Crystal  Space group  System  Functional  Remark  Result
Be$_2$Bi$_3$SbSi$_2$  C2, #5  -  optPBE-vdW  -  enthalpy of formation 0.25 eV per atom
Ca$_2$SSe$_2$Sn  Imm2, #44  (001) biaxial strain, ε$_∥$ = +2.25%, ε$_⊥$ = 0  r²SCAN  without LO-TO splitting  highest Γ-point phonon frequency 200 cm^-1
MgSe$_6$Sr$_5$  C2/m, #12  -  HSE06  -  calculated E$_{gap}$ 3.17 eV
GaN$_2$Sc  R$\bar{3}$m, #166  +0.8% [11$\bar{2}$0] uniaxial strain  PBEsol  -  strain energy 0.525 meV atom⁻¹; axial stress under uniaxial loading (tensile positive) 2.272 GPa